1. Pd<sub>7</sub>Au<sub>5</sub> (space group C2/m): r²SCAN mean atomic volume 16.0 Å3/atom
2. ThPdAl (space group P-62m): r²SCAN mean atomic volume 21.4 Å3/atom